According to LDA, ZrVPt2Si2 (space group Pmn2_1, no. 31) (no spin) has a density of states within about 0.4 eV of the Fermi level of 0.642 states/eV per atom.
According to PBE+D3(BJ), Mo3SnS8 (space group Imm2) has a density of states within about 0.4 eV of the Fermi level of 0.219 states/eV per atom.
According to PBEsol, SnGe4SeTe4 (space group Cm, no. 8) (-1% biaxial strain in the (010) plane) (remark: doubtful: the gap is so narrow that the bands may be inverted) has a hole mass (harmonic mean over directions) of 0.059 m_e.
At the PBE level, Ag2In2Sn (space group Cm) (+2% biaxial strain in the (100) plane, other dimensions held) shows a calculated band gap of 0.0 eV.
At the PET-MAD-S 1.6 (machine-learned potential) level, Ga5InSb6 (space group P3m1, no. 156) shows a volume of 30 Å³/atom.
According to PBE, rutile VO2 (space group P42/mnm) (spins alternating (001) planes) has a lattice constant a of 4.617 Å, a lattice constant c of 2.782 Å, a density of 4.644 g/cm³ and a mean distance to the nearest neighbour of 1.915 Å. Measurements on VO2 (C4 (rutile type), P42/mnm) find a density of 4.65 g/cm³. Measurements on VO2 (rutile, P42/mnm) find a = 4.54 Å (X-ray diffraction).
According to PBE, TaNbC (space group P3m1, no. 156) has a lowest optical phonon at the zone centre (negative if imaginary) of 143.2 cm⁻¹.
At the HSE06 level, zinc-blende Si0.5Ge0.5 (space group F-43m, no. 216) (-1.2% biaxial strain in the (110) plane) shows a calculated band gap of 1.0 eV. Experimentally, Si0.5Ge0.5 (alloy, amorphous) has an optical gap of 1.43 eV (film, hydrogenated a-Si,Ge:H, about 50 at.% Ge, magnetron sputtered, Tauc plot).